Q: What does HSE06 give for CaCu5-type LaCu5 (remark: not checked against measurements)?
A: The Fermi surface area summed over both spins is 30.2 Å⁻², the mean Fermi velocity is 6.23 ×10⁵ m/s and the density of states at the Fermi level is 0.557 states/(eV atom).

Task: estimate the HSE06 result for B32 LiZn (remark: not checked against measurements).
Answer: Fermi surface area summed over both spins 36.3 Å⁻², mean Fermi velocity 12.4 ×10⁵ m/s and density of states at the Fermi level 0.268 states/(eV atom)

Q: What does r²SCAN give for C15 ZrMo2 (space group Fd-3m) (remark: not checked against measurements)?
A: The Fermi surface area summed over both spins is 25.5 Å⁻², the mean Fermi velocity is 6.37 ×10⁵ m/s and the density of states at the Fermi level is 0.501 states/(eV atom).

Task: estimate the GGA-PBEsol result for Heusler Cu2ZrAl (space group Fm-3m) (remark: not checked against measurements).
Answer: Fermi surface area summed over both spins 25.2 Å⁻², mean Fermi velocity 7.10 ×10⁵ m/s and density of states at the Fermi level 0.325 states/(eV atom)

Q: What does RPBE give for intermetallic Al2NiSc (space group Cmcm, no. 63) (remark: not checked against measurements)?
A: The Fermi surface area summed over both spins is 18.7 Å⁻², the mean Fermi velocity is 4.84 ×10⁵ m/s and the density of states at the Fermi level is 0.455 states/(eV atom).

Task: estimate the HSE06 result for CsCl-type ScAg (remark: not checked against measurements).
Answer: Fermi surface area summed over both spins 32.5 Å⁻², mean Fermi velocity 7.43 ×10⁵ m/s and density of states at the Fermi level 0.560 states/(eV atom)

Q: What does RPBE give for β-brass (CuZn) (space group Pm-3m, no. 221) (remark: not checked against measurements)?
A: The Fermi surface area summed over both spins is 41.3 Å⁻², the mean Fermi velocity is 13.5 ×10⁵ m/s and the density of states at the Fermi level is 0.259 states/(eV atom).

Q: What does r²SCAN give for intermetallic SrPt3Al2 (space group P6/mmm, no. 191) (remark: not checked against measurements; the lattice has imaginary phonons at 295 K in one or more functionals)?
A: The Fermi surface area summed over both spins is 19.8 Å⁻², the mean Fermi velocity is 10.4 ×10⁵ m/s and the density of states at the Fermi level is 0.245 states/(eV atom).

Q: What does TASK give for intermetallic LiPdIn2 (space group Fm-3m, no. 225) (remark: not checked against measurements)?
A: The Fermi surface area summed over both spins is 26.4 Å⁻², the mean Fermi velocity is 12.8 ×10⁵ m/s and the density of states at the Fermi level is 0.254 states/(eV atom).

Task: estimate the r2SCAN+SOC result for L21 Ni2TaAl (remark: not checked against measurements; the lattice has imaginary phonons at 295 K in one or more functionals).
Answer: Fermi surface area summed over both spins 25.5 Å⁻², mean Fermi velocity 4.27 ×10⁵ m/s and density of states at the Fermi level 0.512 states/(eV atom)

Task: estimate the RPBE result for C14 ScRu2 (remark: not checked against measurements).
Answer: Fermi surface area summed over both spins 30.0 Å⁻², mean Fermi velocity 3.13 ×10⁵ m/s and density of states at the Fermi level 1.18 states/(eV atom)

Task: estimate the RPBE result for D022 Al3Ta (tetragonal D0_22-ordered, space group I4/mmm (No. 139)) (remark: not checked against measurements).
Answer: Fermi surface area summed over both spins 5.68 Å⁻², mean Fermi velocity 4.34 ×10⁵ m/s and density of states at the Fermi level 0.212 states/(eV atom)